Calculated properties

formula & case & method & calculated band gap [eV] \\
\hline
zircon ThGeO$_4$ & (110) surface plane, t$_{film}$ = 12.8 Å & rVV10 & 3.37 \\